Crystal	Space group	System	Functional	Remark	Result
TiBr4(ads) + AlI2(ads) → AlBrI2(ads) + TiBr3(ads) on Al-terminated γ-TiAl(110)	-	-	harmonic transition-state theory on rev-vdW-DF2	this method missed its lab check on barriers; further bonds break past the saddle	log10 of the forward rate constant in s⁻¹ at 200 °C, per site at unit coverages 9.8; log10 of the forward rate constant in s⁻¹ at 300 °C, per site at unit coverages 10.3; log10 of the forward rate constant in s⁻¹ at 400 °C, per site at unit coverages 10.7; common logarithm of the rate constant of the back reaction in s⁻¹ per site, at 300 °C and unit coverages 11.9
wurtzite ZnO	P6_3mc, no. 186	nearest-neighbor S_{O}–H_{i} pair, charge +1, Cs symmetry, local vibrational mode: the 2nd highest of 4 found about its light atoms, a bend or wag of H across its bond to O	r2SCAN	further local modes may be missing	mode frequency (harmonic) 865 cm^-1; harmonic vibrational frequency of the deuterated defect (H → D) 629 cm^-1; harmonic frequency ω with an O atom 0.98 Å away from the defect's H labeled as ¹⁸O instead of ¹⁶O 864 cm^-1
aqueous [Au(C2H5NO2)(OH)(H2O)2]²⁺ ion	-	square planar, singlet, ligand bound by 1 amine N, protonated at carboxyl O; ligand, in any protonation state: glycinate	B3LYP-D4/C-PCM with no outer waters	-	highest ν_harm 3736 cm^-1
Cl + Br system (two neutral atoms in free space)	-	lowest electronic state found, unrestricted calculation	scalar-relativistic r2SCAN	-	2M_S at R = 1.1 Å 0.00; 2M_S at R = 1.2 Å 0.00; 2M_S at R = 1.3 Å 0.00; 2M_S at R = 1.4 Å 0.00; 2M_S at R = 1.5 Å 0.00; 2M_S at R = 1.6 Å 0.00